Calculated properties

Within a mean-field microkinetic model on r²SCAN+rVV10//rev-vdW-DF2 (worse than guessing on published processes), thermal ALD of Ir on Ir(111) from Ir(EtCp)(CO)2, then O3, then H2 (doses: 10 Pa for 2 s then 100 Pa for 10 s then 100 Pa for 10 s, with 5 s purges) (remark: this model missed its lab check; the precursor already loosens a ligand as it lands; the model has no sink for the precursor's carbon, so any that stays limits growth; self-limited growth; may be a numerical spike) is found to have a net areal density of Ir atoms added per cycle at 400 °C of 16 atoms/nm².